First-principles data

We ran DFT (PBEsol) on Ba2TeSeO6 (Pm) (remark: doubtful) and found that its harmonic mean of the directional hole effective masses is 1.465 m_e.
We ran DFT (PBEsol) on clinocervantite (diantimony tetroxide) (+1.6% uniaxial strain along [001], other dimensions held) and found that its harmonic mean of the directional hole effective masses is 1.327 m_e, its ΔE vs. the undeformed cell is 1.881 meV/atom and its stress along the uniaxial loading direction (positive for tension) is 3.264 GPa.
When GeSiO4 (No. 4) (at 3 GPa) is calculated with DFT (PBE), the harmonic mean of the directional hole effective masses is 2.174 m_e.
We ran PBE+D3(BJ) on Zn4S3Te (No. 8) (at 8 GPa) and found that its harmonic mean of the directional hole effective masses is 0.345 m_e.
When Ga3P2As (No. 156) (+5.4% shear strain between [1-100] and [0001]) is calculated with PW91, the harmonic mean of the directional hole effective masses is 0.176 m_e.
When rhombohedral lanthanum gallate (No. 167) (-0.75% uniaxial strain along [0001]) is calculated with DFT (PBE) (remark: doubtful), the harmonic mean of the directional hole effective masses is 1.336 m_e.
We ran DFT (PBEsol) on Sr2AlNbO6 (P4/mmm) (on the lattice of Sr2ScNbO6) (remark: doubtful) and found that its harmonic mean of the directional hole effective masses is 1.260 m_e.
When Ge4SSe3 (No. 6) (+2% biaxial strain in the (001) plane) is calculated with DFT-LDA, the harmonic mean of the directional hole effective masses is 0.575 m_e, the ΔE vs. the undeformed cell is 5.511 meV/atom and the mean biaxial stress (tension positive) is 1.973 GPa.
We ran MS2 on PtCs2Ge2 (No. 164) (remark: doubtful) and found that its harmonic mean of the directional hole effective masses is 0.291 m_e.
When AlGaAs2 (No. 156) (+3.6% biaxial strain in the (0001) plane) is calculated with DFT (PBE), the harmonic mean of the directional hole effective masses is 0.077 m_e, the ΔE vs. the undeformed cell is 26.46 meV/atom and the mean biaxial stress (tension positive) is 4.732 GPa.
When silver orthovanadate (No. 15) (-1.5% biaxial strain in the (001) plane) is calculated with DFT (r2SCAN), the harmonic mean of the directional hole effective masses is 1.239 m_e, the ΔE vs. the undeformed cell is 1.197 meV/atom and the mean biaxial stress (tension positive) is -0.901 GPa.
When manganese chloride (No. 12) is calculated with rev-vdW-DF2 (remark: doubtful), the harmonic mean of the directional hole effective masses is 2.036 m_e.
We ran DFT (r2SCAN) on TiCa2SiO6 (No. 225) (+1.5% biaxial strain in the (001) plane) (remark: doubtful) and found that its harmonic mean of the directional hole effective masses is 1.078 m_e.
We ran DFT (PBEsol) on TiHfPb2O6 (No. 99) and found that its harmonic mean of the directional hole effective masses is 0.507 m_e.
When B2S2Te (I41md) is calculated with mBJ, the harmonic mean of the directional hole effective masses is 0.980 m_e.
We ran DFT-LDA on PbAl2S4 (Cccm) (+2% biaxial strain in the (001) plane, other dimensions held) and found that its harmonic mean of the directional hole effective masses is 0.813 m_e.